formula, space group, system, theory, phonon thermal conductivity (κph) [W m⁻¹ K⁻¹], isotopically pure lattice thermal conductivity [W m⁻¹ K⁻¹], lattice thermal conductivity at a grain size of 100 nm [W m⁻¹ K⁻¹], lattice thermal diffusivity (D_lat) [mm²/s], isochoric volumetric heat capacity [MJ/(m³ K)], heat-capacity-weighted anharmonic linewidth-to-frequency ratio in percent
AgMg2F5, Cmcm, at 300 K, r2SCAN, 3.7, 3.7, 2.8, 1.3, 2.83, 3.9